Q: What does r2SCAN meta-GGA give for a neutral Zn vacancy (site 1 of 3) in CdZn3S4 (space group R3m) (32-atom cell, from the pure elements) (remark: doubtful)?
A: The E_f is 4.48 eV.

Q: What does HSE06 hybrid DFT give for a neutral vacancy on the Ga sublattice (V_{Ga}) (next to 2 Cu and 3 Ga) in CuGa6Sr (space group P4/mmm) (32-atom cell, from the pure elements) (remark: doubtful: it includes the strain energy of another functional's geometry)?
A: The E_f is 1.13 eV.

Task: estimate the HSE06 hybrid DFT result for a neutral vacancy on the Nb sublattice (V_{Nb}) (site 2 of 5) in FeNb14W (space group P4/mmm) (32-atom cell, from the pure elements) (remark: doubtful: it includes the strain energy of another functional's geometry).
Answer: E_f 2.29 eV

Q: What does HSE06 hybrid DFT give for a neutral Ge vacancy (site 6 of 6) in Sn3Ge7Si2 (space group C2) (36-atom cell, from the pure elements) (remark: doubtful: it includes the strain energy of another functional's geometry)?
A: The E_f is 3.15 eV.

Task: estimate the HSE06 hybrid DFT result for a neutral Zr-on-Ga antisite (Zr_{Ga}) in CoGaZr4 (space group P4/mcc) (24-atom cell, from the pure elements) (remark: doubtful: it includes the strain energy of another functional's geometry).
Answer: E_f 1.98 eV

Task: estimate the SevenNet-l3i5 (machine-learned potential) result for a neutral vacancy on the N sublattice (V_{N}) (next to 3 Al and 1 Sc) in ordered Sc0.5Al0.5N (space group R3m) (32-atom cell, from the pure elements).
Answer: E_f 4.92 eV

Task: estimate the r2SCAN meta-GGA result for a neutral Zn-on-Mg antisite (site 2 of 3) in Mg3CdZn4O8 (space group P3m1) (48-atom cell, from the pure elements).
Answer: E_f 2.43 eV

Q: What does r2SCAN meta-GGA give for a neutral vacancy on the Al sublattice (V_{Al}) (next to 2 Al and 3 Ni) in Al3NiY3 (space group P-1) (28-atom cell, from the pure elements)?
A: The E_f is 2.27 eV.

Q: What does vdW-DF2 give for a neutral vacancy on the Cl sublattice (V_{Cl}) in Br3ClGeRb2 (space group Immm) (35-atom cell, from the pure elements) (remark: doubtful: it includes the strain energy of another functional's geometry)?
A: The E_f is 2.91 eV.

Q: What does SevenNet-0 (machine-learned potential) give for a neutral Mg-on-Ag antisite (Mg_{Ag}) in Ag4Mg8Y (space group C2/m) (26-atom cell, from the pure elements)?
A: The E_f is 0.53 eV.

Task: estimate the r²SCAN+D4+SOC result for a neutral In-on-As antisite (In_{As}) (site 1 of 4) in As4Ga3In3P2 (space group P1) (24-atom cell, from the pure elements) (remark: doubtful: it includes the strain energy of another functional's geometry).
Answer: E_f 1.99 eV

Task: estimate the rev-vdW-DF2 result for a neutral Al-on-W antisite (Al_{W}) in AlTi2W (space group Fm-3m) (32-atom cell, from the pure elements) (remark: doubtful: it includes the strain energy of another functional's geometry).
Answer: E_f -1.14 eV

Task: estimate the r²SCAN+D3(BJ) result for neutral interstitial S (S_{i}) in Cu4La4O4SSe3 (space group P4mm) (32-atom cell, from the pure elements).
Answer: E_f 1.60 eV

Task: estimate the vdW-DF-cx result for a neutral S-on-In antisite (S_{In}) (1-fold site) in In2S3Si (space group P-1) (36-atom cell, from the pure elements) (remark: doubtful: it includes the strain energy of another functional's geometry).
Answer: E_f 1.46 eV

Task: estimate the r²SCAN+D3(BJ) result for a neutral vacancy on the Sb sublattice (V_{Sb}) (site 5 of 5) in As2GaIn6Sb5 (space group Cm) (42-atom cell, from the pure elements) (remark: doubtful).
Answer: E_f 2.30 eV

Task: estimate the MACE-MPA-0 (machine-learned potential) result for a neutral Mn-on-Ru antisite (Mn_{Ru}) in GaMnRuTa (space group F-43m) (32-atom cell, from the pure elements).
Answer: E_f 0.85 eV

Q: What does BEEF-vdW give for a neutral vacancy on the Zn sublattice (V_{Zn}) (site 1 of 3) in PtZn3 (space group C2/m) (32-atom cell, Pt-rich) (remark: doubtful: it includes the strain energy of another functional's geometry)?
A: The E_f is -0.13 eV.

Q: What does MS-B86bl give for a neutral Y-on-Mg antisite (Y_{Mg}) in Mg2Pd4YZn (space group R-3m) (32-atom cell, from the pure elements) (remark: doubtful: it includes the strain energy of another functional's geometry)?
A: The E_f is -0.24 eV.

Task: estimate the DFT-LDA result for a neutral vacancy on the Ni sublattice (V_{Ni}) in BNi6Sn2 (space group Fm-3m) (36-atom cell, from the pure elements) (remark: doubtful: it includes the strain energy of another functional's geometry).
Answer: E_f 1.17 eV

Task: estimate the DFT (PBEsol) result for a neutral Pt-on-Ag antisite (Pt_{Ag}) in AgGa2Pt2 (space group P4/mbm) (30-atom cell, from the pure elements).
Answer: E_f -0.06 eV

Task: estimate the DFT (PBEsol) result for neutral B at an interstitial site (B_{i}) in C3Ru2Ti5 (space group R-3m) (40-atom cell, from the pure elements).
Answer: E_f -0.39 eV

Q: What does r²SCAN+D3(BJ)-ATM give for a neutral vacancy on the Sc sublattice (V_{Sc}) (11-fold site) in Sb2Sc6W (space group P31m) (27-atom cell, from the pure elements)?
A: The E_f is 2.77 eV.

Task: estimate the HSE06 hybrid DFT result for a neutral vacancy on the N sublattice (v_{N}) (next to 3 Ti and 3 V) in Hf2N5Ti2V (space group R-3m) (40-atom cell, from the pure elements) (remark: doubtful: it includes the strain energy of another functional's geometry).
Answer: E_f 1.53 eV

Task: estimate the SevenNet-l3i5 (machine-learned potential) result for neutral F at an interstitial site (F_{i}) in Cd3HgS7Zn3 (space group R3m) (42-atom cell, from the pure elements).
Answer: E_f -2.15 eV

Q: What does DFT (PBEsol) give for neutral H at an interstitial site (H_{i}) in Fe4MnO8Zn (space group F-43m) (28-atom cell, from the pure elements)?
A: The E_f is 1.32 eV.

Task: estimate the HSE06 hybrid DFT result for a neutral Si-on-Cu antisite (Si_{Cu}) in Cu2Si4TiZr (space group P4mm) (32-atom cell, from the pure elements) (remark: doubtful: it includes the strain energy of another functional's geometry).
Answer: E_f -0.22 eV

Task: estimate the HSE06 hybrid DFT result for a neutral vacancy on the B sublattice (V_{B}) (3-fold site) in B4NbTi2 (space group Immm) (35-atom cell, from the pure elements) (remark: doubtful: it includes the strain energy of another functional's geometry).
Answer: E_f 3.06 eV

Q: What does r2SCAN meta-GGA give for a neutral Ir interstitial in SrNbIr2Al (space group I-4m2) (25-atom cell, from the pure elements)?
A: The E_f is 1.61 eV.

Q: What does DFT (PBEsol) give for a neutral Pd-on-Ge antisite (next to 2 Ge, 2 Pd and 4 Pt) in Pt7PdGe3Si5 (space group Pm) (32-atom cell, from the pure elements)?
A: The E_f is 0.34 eV.

Q: What does HSE06 hybrid DFT give for neutral C at an interstitial site (C_{i}) in AgCu7 (space group Cmmm) (32-atom cell, Cu-rich) (remark: doubtful: it includes the strain energy of another functional's geometry)?
A: The E_f is 2.96 eV.

Task: estimate the r2SCAN meta-GGA result for a neutral Te vacancy in Cd3STe2 (space group Imm2) (30-atom cell, from the pure elements).
Answer: E_f 2.66 eV

Task: estimate the HSE06 hybrid DFT result for neutral B at an interstitial site (B_{i}) in Ge2PTi3Zr3 (space group P-62m) (27-atom cell, from the pure elements) (remark: doubtful: it includes the strain energy of another functional's geometry).
Answer: E_f 1.09 eV